Calculated properties

[r2SCAN meta-GGA] amorphous In-Zn oxide (In:Zn = 1:2), Zn atom (bonded to 4 O; 3.98 Å from the defect) at an O vacancy holding two H (charge +2; as one H on metal and a hydroxyl; the missing O was bonded to 2 In and 2 Zn; nearest metals Zn at 2.0 Å, In at 2.1 Å, In at 2.6 Å, Zn at 3.0 Å and Zn at 3.0 Å) (remark: such values missed their lab check; a learned potential made the glass): C_Q (e²qQ/h) of ⁶⁷Zn = 25.5 MHz, ηQ = 0.34
[r²SCAN+rVV10] wurtzite Al0.75Sc0.25N containing 8.33 at.% yttrium relative to total cations, (0001)-oriented film at -1% biaxial strain, single Al32Sc12Y4N48 special quasirandom structure: effective coordination number of aluminum = 4.0, mean bond length around Al = 1.903 angstrom, effective coordination number of yttrium = 4.0, mean bond length around Y = 2.195 angstrom, effective coordination number of scandium = 4.0, mean bond length around Sc = 2.077 angstrom
[TASK on r²SCAN+rVV10 geometries] wurtzite AlN(0001) capacitor with N-terminated MoN(0001) electrodes under short-circuit boundary conditions, tFE = 8 cation layers, MoN (NiAs type) strained to match the FE, single domain, abrupt metal/FE interfaces (remark: not checked against measurements; an electrode reconstructed): Ez in the film (+z along the out-of-plane polarization) = 5.2 MV/cm
[rev-vdW-DF2] saturated AlN(10-10) with one Al–NH2 bond per topmost Al and one N–H bond per topmost N, band of the Al-N stretch of NH bonded to Al and Hf (mixed with the motion of the slab's own bonds; one mode per cell) at the reacting site after the step N-H* + Hf(NMe2)4 → N-Hf(NMe2)3* + HNMe2, 0.9 nm² per periodic cell (remark: the product may have lower forms): harmonic vibrational wavenumber ν̃ = 796 cm^-1